compound	case	functional	remark	distance between La and its nearest neighbor C in the +2 charge state [Å]	off-centre displacement of the La atom at charge +2 [Å]
3C-carborundum	substitutional lanthanum impurity at the silicon site (LaSi)	HSE	this charge state isn't settled	2.29	0.23